First-principles data

Task: estimate the r2SCAN+rVV10 result for the Li_Mg defect in MgZnSe2 [P-4m2] (ordered alloy).
Answer: minimum Li–Se interatomic distance in charge state +1 2.36 Å, Δr(Li) from the lattice site, q = +1 0.43 Å, minimum Li–Se interatomic distance in charge state 0 2.44 Å and Δr(Li) from the lattice site, q = 0 0.17 Å